Computed values

1. Ca3Pb (space group Pm-3m): PET-MAD-S 1.6 (machine-learned potential) formation energy from the elements -0.47 eV per atom
2. L10 PdNi (space group P4/mmm), 1 + 1 superlattice: GGA-PBEsol mean atomic volume 12.6 Å³ per atom
3. PdNiPt2Ge4 (space group Pm), 2 + 2 superlattice: GGA-PBEsol (remark: doubtful: differences from other cells or methods may come from unequal k-meshes, smearings or other settings) density of states within about 0.4 eV of the Fermi energy 0.320 states/eV per atom
4. PbFCl-type BaFBr: GGA-PBE total (electronic + ionic) dielectric constant 10.4
5. SbBiSeTe2, 2D form: PBE+D3(BJ) (remark: doubtful) electron affinity 4.34 eV
6. LiCuClBr (space group Pm), 1 + 1 superlattice: GGA-PBEsol relative permittivity εr (electronic contribution, averaged over directions) 3.918, direction-averaged n(0) 1.980
7. rock-salt AgCl (space group Fm-3m): GW (G₀W₀@PBE) calculated bandgap energy 2.14 eV; vs experimental value: band gap 3.2 eV (rock-salt, 300 K, indirect)
8. BiSbSe3, 2D form, two layers, turned 180°, Se over Se: PBEsol+D3 bilayer binding energy 0.240 J/m²